Simulation summary

monoclinic Sr2Pd6Ge in C2/m; revTPSS; net spin moment 0.0 μB per atom
tetragonal TaNi15Sb4 in P4/mmm; r²SCAN (remark: the magnetic order is undecided); net spin moment 0.1 μB per atom
monoclinic Na2ZnGeO4 in Pc; r²SCAN+rVV10; net spin moment 0.0 μB per atom
tetragonal Fe8Ir in I4/mmm; r²SCAN; net spin moment 2.5 μB per atom
antifluorite dicalcium germanide; r²SCAN; net spin moment 0.0 μB per atom
MnFe8 in R-3; r²SCAN (remark: the magnetic order is undecided); net spin moment 2.8 μB per atom
monoclinic Ca2Pt2Ga in C2/c; r²SCAN+rVV10; net spin moment 0.0 μB per atom
monoclinic Cu16Cd7GeSi8S32 in Cm; HSE; net spin moment 0.0 μB per atom
tetragonal Ag4Zn7In4SnTe16 in I-4; HSE; net spin moment 0.0 μB per atom
monoclinic cobalt dioxide in C2/m; r²SCAN+U; net spin moment 0.0 μB per atom
orthorhombic Tb3Cu4Ge4 in Immm; r²SCAN (remark: 4f moments left out); net spin moment 0.0 μB per atom
L12 YAl3 in Pm-3m; r²SCAN; net spin moment 0.0 μB per atom
BiPdTe in P213; r²SCAN+rVV10; net spin moment 0.0 μB per atom
monoclinic Ag2ZrTe3 in C2/m; r²SCAN; net spin moment 0.0 μB per atom
orthorhombic La8Ir24Al15Ge in Cmm2; r²SCAN; net spin moment 0.0 μB per atom
trigonal Sr17CaCu18P18 in P-3m1; HSE; net spin moment 0.0 μB per atom
PbGaO(BO3) in Pnma; HSE; net spin moment 0.0 μB per atom
Ba24Sr11CaO36 in Pmm2; r²SCAN0; net spin moment 0.0 μB per atom
tetragonal LaMgGe2 in I41/amd; r²SCAN; net spin moment 0.0 μB per atom
orthorhombic Ca3Co2Sn7 in Cmmm; r²SCAN (remark: the magnetic order is undecided); net spin moment 0.0 μB per atom
melilite-type Ho2Be2SiO7; r²SCAN (remark: 4f moments left out); net spin moment 0.0 μB per atom
monoclinic Cu2GeS3 in Cc; HSE06+D3; net spin moment 0.0 μB per atom
monoclinic BaSr7Ta16O48 in Cm; r²SCANh; net spin moment 0.0 μB per atom
triclinic Bi2O2(SO3) in P1; r²SCAN+rVV10; net spin moment 0.0 μB per atom
cubic ZnV2O4 in Fd-3m; r²SCAN (remark: the magnetic order is undecided); net spin moment 0.0 μB per atom
K2(NO2)(NO3) in Ima2; r²SCAN; net spin moment 0.0 μB per atom
monoclinic CdAl4O7 in C2/c; HSE; net spin moment 0.0 μB per atom
CdHf6N4 in Cmcm; r²SCAN; net spin moment 0.0 μB per atom
orthorhombic Cs2CdTe2 in Ibam; r²SCANh; net spin moment 0.0 μB per atom
La5Sb4I in Immm; r²SCAN+rVV10; net spin moment 0.0 μB per atom
rhombohedral SrSn3Se4 in R3m; r²SCAN+rVV10; net spin moment 0.0 μB per atom
orthorhombic Y2AlS in Cmcm; r²SCAN; net spin moment 0.0 μB per atom